First-principles data

With HSE06 on r²SCAN geometries, we obtain for a Ga atom (bonded to 4 O; to 5 O without the defect; 3.88 Å from the defect) at interstitial H (charge +1; as a hydroxyl; nearest metals Zn at 2.3 Å, Ga at 2.4 Å, In at 2.5 Å, In at 2.8 Å and Zn at 3.0 Å) in amorphous InGaZnO4 (cooled at 3 K/ps) (remark: such values missed their lab check; a learned potential made the glass; includes a lasting rearrangement of the glass) a C_Q (e²qQ/h) of ⁷¹Ga of 21.4 MHz.